First-principles data

At the HISS level, V_O with added H near the a-HfO2/a-SiO2 interface (5.5 Å into the amorphous SiO2 from interface 1) (remark: one site in one model; not checked against measurements) shows a binding energy with respect to atomic H (positive = exothermic binding), q = +1 → +1 of 3.99 eV, a binding energy with respect to atomic H (positive = exothermic binding), q = 0 → 0 of 0.26 eV and an energy gain on capture of a free H atom (positive if bound), Fermi level at the centre of the a-HfO2 gap of 2.12 eV.
According to r2SCAN+rVV10, a free-standing (-111) film of 6 cation layers cut from monoclinic (P21/c) ZrO2 (bare, doped with 1 Al for Zr and 1 F for O per 44 Å² cell, dopants in the middle layers) (remark: not checked against measurements) has a layer-resolved mean bond-vector change on doping, cation layer 1 from either surface, face-averaged of 0.04 angstrom, a layer-resolved mean bond-vector change on doping, cation layer 2 from either surface, face-averaged of 0.07 angstrom and a layer-resolved mean bond-vector change on doping, cation layer 3 from either surface, face-averaged of 0.18 angstrom.
At the HSE level, Ta(Hf)–H(i) in monoclinic HfO2 in P21/c, No. 14 (charge -1, spin 1/2, about C1 symmetry, nucleus: H with 1 Ta at 1.79 Å and 1 Hf at 2.18 Å, part of the defect, 1.79 Å from the atom with the most spin) shows an isotropic component of the ¹H hyperfine tensor of -24.2 MHz, a T(¹H) (A∥ = A_iso + 2T) of 7.45 MHz, a N↑ − N↓ in the atom's Voronoi cell of 0.004 electrons and an atomic s spin population ρs (PAW sphere) of -0.006 electrons.
According to HSE, Ga(Hf)–W(Hf) in HfZrO4 in Pc, No. 7 (polar orthorhombic phase, Hf and Zr in alternate (001) planes, charge -1, spin 1, about C1 symmetry, nucleus: W with 7 O at 1.99 to 2.30 Å, part of the defect and with the most spin) (remark: transition-metal guests' couplings missed their lab check; much of the isotropic part may be the PAW potential's error; the PAW potential made test molecules' isotropic parts too large; the orbital term is left out, and may be large; the isotropic part lacks core polarization; in a test radical the isotropic part was over 25% off the all-electron value) has a ¹⁸³W Fermi contact coupling a_iso of -183 MHz.
According to r²SCAN, a Si dangling bond back-bonded to three C atoms near the SiO2/4H-SiC(11-20) interface (0.8 Å into the 4H-SiC from interface 1, total charge +1, reaction: Si-H + H on an anion → bare Si + H2) (remark: one path at one site in one model; the H2 is bound to the site; the same calculation in HSE06 missed its lab check) has a forward activation energy of 0.85 eV, a reverse energy barrier of 0.06 eV and a ΔE_rxn of 0.79 eV.
At the rev-vdW-DF2 level, the formation of HCOO* and H* from HCOOH* on the Ir(111) slab with Cp preadsorbed at a surface density of 1.9 nm⁻² (1.61 nm² cell) (remark: this method missed its lab check on clean surfaces' barriers; the layer has a lower arrangement that the search missed; the clean surface's cell may differ in width) shows a transition-state destabilization relative to the clean surface, both energies referenced to the gas (positive = less stable) of -0.10 eV.
According to LAK on r2SCAN geometries, an In atom (with a share of the trapped electrons; neighbours O at 2.12, 2.15, 2.28 and 2.56 Å; nearest metal In at 2.97 Å; 4.5 Å from the defect) at interstitial H (charge -1; as a hydroxyl; nearest metals Zn at 2.5 Å, Zn at 2.6 Å, In at 2.7 Å, In at 2.8 Å and In at 2.9 Å) in a-InZnO (In:Zn = 2:1) (remark: such values missed their lab check, which had only other elements; a learned potential made the glass; metals trap two of the electrons, and in HSE06 such forms are almost never as stable as charge +1; includes a lasting rearrangement of the glass) has a ¹¹⁵In NQCC (C_Q) of 200 MHz and an asymmetry ηQ of the quadrupole coupling tensor of 0.32.
According to GGA-PBEsol, the band of the Si-Cl stretch of Cl bonded to Si (one mode per cell) at the reacting site after the step O-H* + SiMe3Cl → O-SiMe2Cl* + CH4 on Q³ α-cristobalite SiO2(101) surface (4.9 SiOH nm⁻²) (1.6 nm² cell) (remark: not checked against measurements; the product may have lower forms; less sure, as it couples to atoms that were held) has an IR intensity per cell from the dynamic dipole normal to the surface of 2.6 km/mol.